DFT results

r2SCAN predicts that zircon-type TiSiO4 has a density of 3.989 g/cm³, a mean distance to the nearest neighbour of 1.679 Å, a lattice constant a of 6.279 Å, a lattice constant c of 5.911 Å and a mean distance from Ti to its 8 nearest neighbours of 2.100 Å.